Compound & Case & Theory & Remark & Result \\
\hline
sulfur-vacancy–fluorine complex near the interface of amorphous-HfO$_2$-capped monolayer WS$_2$ & interface 1, 1.5 Å deep in the monolayer WS$_2$ & HSE06+D3(BJ) & one site in one model; its depth differs with its charge; this method missed its lab check & isotropic hyperfine coupling constant A$_{iso}$ of the 183W nucleus with the most spin density, charge state -2 -11.7 MHz \\
W_Zn with added H near the a-Al$_2$O$_3$/a-InGaZn$_4$O$_7$ interface & at a depth of 0.0 Å in amorphous Al$_2$O$_3$ from interface 1 & HSE06 & one site in one model; this method missed its lab check & isotropic hyperfine coupling constant A$_{iso}$ of the 183W nucleus with the most spin density, charge state +2 -127.5 MHz \\